DFT results

Ga2TeSe (P-6m2), V_Se⁰ defect, 32-atom cell, chemical potentials of the pure elements by SevenNet-l3i5 (machine-learned potential) (remark: doubtful: it includes the strain energy of another functional's geometry) => formation enthalpy 2.32 eV
Na2ClBr (R-3m), Na_i⁰ defect, 28-atom cell, chemical potentials of the pure elements by DFT-PBE => formation enthalpy 2.29 eV